First-principles data

formula  case  functional  remark  result
glassy Si4O5N2  reaction Si-N + H2 → Si-H + H-N of one molecule with one Si-N bond, 1.84 Å bond (chosen for low TS and low product), Si attacked with 3 O and 1 N neighbours, leaving N with 3 Si neighbours at 110° and 142° to the bond  PBE0-D3(BJ) on r2SCAN+rVV10 geometries  the same calculation in r2SCAN+rVV10 missed its lab check on reaction energies; a learned potential made the glass  E(product) − E(empty glass) − E(free molecule) -1.71 eV
F on O's site in amorphous Ga-Zn oxide (Ga:Zn = 1:2)  mean over sites  HSE06 (relaxed in HSE06) + transition-state theory with r2SCAN prefactors  a learned potential made the glass; not checked against measurements; a lower hop is often missed; one hop doesn't show how mobile it is  decimal logarithm of the per-second rate for F hopping to another site over the lowest barrier, charge +1, at 100 °C -10.1; decimal logarithm of the per-second rate for F hopping to another site over the lowest barrier, charge +1, at 250 °C -3.4; decimal logarithm of the per-second rate for F hopping to another site over the lowest barrier, charge +1, at 400 °C 0.3
(100) face of β-ZrF4  ligand transfer F* + TiCl4 → Cl* + TiFCl3, which hands Cl to a top Zr atom (originally bonded to 6 F; already with 1 Cl in place of as many F), 1.54 nm² surface cell  rev-vdW-DF2//r2SCAN+rVV10  not checked against measurements  E_ads before reaction (negative = bound) -0.47 eV; energy change of reaction, separated reactants to products after desorption 0.28 eV; ΔE from separated reactants to adsorbed products, prior to desorption -0.10 eV; energy of the desorbed gaseous product relative to its adsorbed state 0.39 eV
V_SiH_2 complex near the SiO2/Si0.75Ge0.25(001) interface with the Si0.75Ge0.25 strained to Si  d_int = 3.5 Å (in Si0.75Ge0.25, from interface #1)  HSE06  one site in one model  net spin magnetic moment in charge state 0 0.00 Bohr magnetons